{"formula": "YScInN3", "sg": "Cm", "case": "C substituting for N (site 2 of 6), 1 in 12", "xc": "rSCAN", "total spin magnetic moment of the cell [μ_B]": 1, "maximum atom-resolved spin moment [μ_B]": 0.267}
{"formula": "monoclinic ScAl5N6", "sg": "Cm", "case": "neutral N vacancy defect (v_{N}) (site 2 of 6), 36-atom host supercell", "xc": "r²SCAN", "total spin magnetic moment of the cell [μ_B]": 1, "maximum atom-resolved spin moment [μ_B]": 0.179}